Computed values

alpha-cristobalite SiO₂ (101) surface carrying 4.9 × 10¹⁴ single silanols/cm², band of the O-H stretch of OH bonded to Hf (the highest in wavenumber of 3 such; one mode per cell) at the reacting site before the step Hf-O-H* + TiCl4 → Hf-O-TiCl3* + HCl (earlier: HfCl4 binds at O-H and loses Cl as HCl, then H2O replaces the grafted group's Cl with OH, releasing HCl (three times)), 1.6 nm² cell by DFT-PBEsol → avg. bond length (stretching bonds) 0.964 Å